DFT results

* In4N2PAs (P3m1), Si substituting for P, 1 in 4: HISS N(E) within ~0.4 eV of E<sub>F</sub> 0.101 states/eV per atom
* (1 1 0)-oriented Al<sub>2</sub>La<sub>2</sub>Pd surface (C2/m), thickness t = 8.4 Å: HISS calculated band gap 0.00 eV
* (11-20)-oriented Au<sub>3</sub>Bi<sub>3</sub>In<sub>4</sub> surface (P3m1), thickness t = 6.7 Å: HSE12 work function 4.27 eV
* (1 0 0)-oriented tetragonal HfO<sub>2</sub> surface, thickness t = 5.3 Å: optB88-vdW (remark: doubtful: the cell's symmetry or starting geometry may have kept it from a lower structure) calculated direct band gap 2.688 eV; vs expt.: bulk HfO2 (phase not stated): smallest direct gap = 5.9 eV
* RhAsS (Pca21), Ir substituting for Rh, 1 in 8: PBEsol+DMFT largest long-lived d-shell local moment in the paramagnetic state 0.044 Bohr magnetons, maximum instantaneous local moment of a d shell 1.159 Bohr magnetons
* AgCdCuGeTe<sub>4</sub> (C2): WC (remark: doubtful: it includes the strain energy of another functional's geometry) enthalpy of mixing ΔH<sub>mix</sub> from the I-42m end members Cu<sub>2</sub>CdGeTe<sub>4</sub> and Ag<sub>2</sub>CdGeTe<sub>4</sub> -2.960 meV/atom
* (11-20)-oriented AgSe<sub>2</sub>Y surface (P-3m1), thickness t = 8.0 Å: HISS electron affinity (EA) 3.42 eV
* YInO3 (Pnma): r2SCAN+rVV10 ΔE<sub>f</sub> -2.89 eV per atom
* Ca<sub>2</sub>IrPd<sub>3</sub>Sn<sub>4</sub> (P-4m2): DFT (r2SCAN) N(E) within ~0.4 eV of E<sub>F</sub> 0.432 states/eV per atom
* ordered GeS<sub>0.5</sub>Se<sub>0.5</sub> (Pmc2<sub>1</sub>), isolated sheet, 2-layer slab: DFT (LDA) (remark: doubtful) electron affinity (EA) 3.63 eV
* (1 0 0)-oriented CuNiSi<sub>2</sub>Zr surface (I-4m2), thickness t = 5.6 Å: r2SCAN+rVV10 surface energy γ 2.52 J/m²
* NiPt<sub>3</sub>W, (010)-oriented film, about 14 Å thick, orientation given in the ordered crystal's axes, with iridium in place of the outermost platinum: DFT (r2SCAN) calculated band gap 0.00 eV